compound  symmetry  system  method  remark  result
Ag3PtZn4 (110) surface  P4/mmm  6.1-Å-thick slab  DFT (r2SCAN)  -  calculated band gap 0.0 eV
As3CoMn3Ru2  Amm2  -  MACE-MPA-0 (machine-learned potential)  -  formation energy from the elements -0.2 eV atom⁻¹
Lu5Rh3  P63/mcm  Rh_Lu^× center (8-fold site), periodic cell with 32 atoms  DFT (PBEsol)  -  near-Fermi-level density of states (DOS, window half-width ≈ 0.4 eV) 0.608 states/eV per atom
Ba3Cu2Si4  C2/m  V_Si^× center (next to 2 Cu and 1 Si), vs. pure elements, 27 atoms/cell  hybrid DFT (HSE06)  doubtful: it includes the strain energy of another functional's geometry  formation enthalpy 1.4 eV
dititanium nitride (Ti2N)  P-31m  -  PBEsol+DMFT  -  highest long-lived on-site d-electron moment in the paramagnetic (PM) phase 0.134 μ_B; max. instantaneous d moment 1.560 μ_B; mass enhancement m*/m 1.214
BiScTe3  R3m  -  rVV10  -  atomic volume 33 Å³ per atom
Bi2OSr4  P21/m  S_O center, 1 out of 4  optB88-vdW  -  calculated energy gap between occupied and unoccupied states 0.017 eV
Si2WZr2  P4/mbm  -  PET-OMat-S (machine-learned potential)  -  stiffness matrix element C44 128.3 GPa; polycrystalline Poisson's ratio ν (Hill average) 0.217; polycrystalline longitudinal elastic wave velocity v_l 6.223 km s⁻¹; polycrystalline shear wave velocity 3.743 km s⁻¹; θ_D^el 478.3 K
GaNTi2 (11-20) surface  R3m  7.4-Å-thick slab  DFT (r2SCAN)  -  ⟨d_NN⟩ 2.173 Å; film thickness measured between the outermost atomic centers 5.916 Å; minimum distance between any two atoms 1.926 Å
Ba2Sr7 (10-10) surface  P-3m1  11.6-Å-thick slab  HISS  -  near-Fermi-level density of states (DOS, window half-width ≈ 0.2 eV) 1.403 states/eV per atom
CdSe6Zn5  Cm  Te_Se center (site 1 of 6), 1 out of 18  PET-MAD-S 1.6 (machine-learned potential)  -  energy of substitution 0.6 eV
NbPt2Ru  P4/mmm  -  r2SCAN-L  -  near-Fermi-level density of states (DOS, window half-width ≈ 0.4 eV) 0.604 states/eV per atom